First-principles data

Within r2SCAN+rVV10, C16H12BrClO2S (P-1) is found to have a quadrupole coupling size (Br) of 556 MHz, a highest NQR line (Br) of 278 MHz, a field gradient Vzz (Cl) of 35.1 ×10²¹ V/m², a field gradient's asymmetry (Cl) of 0.10, a quadrupole coupling size (Cl) of 69.3 MHz and a highest NQR line (Cl) of 34.7 MHz.

Within r²SCAN, La2Ta3Si4 (P21/c) is found to have a reflectance (450 nm) of 47 %, a reflectance (550 nm) of 49 %, a reflectance (633 nm) of 50 % and a reflectance (650 nm) of 51 %.